Calculations on SiGe7 in P-43m with GFN1-xTB (tight binding) yield a ΔH_mix from the Fd-3m end members Ge and Si of -19.03 meV/atom.